Simulation summary

Crystal & Space group & Functional & Remark & Theoretical band-gap energy [eV] \\
\hline
B7As3Sb4 & R3 & PBEsol & doubtful: the k-points may have missed a band edge, or a crossing of bands & 0.92 \\
GaNi2Ti & #123 & HSE06 & - & 0.00 \\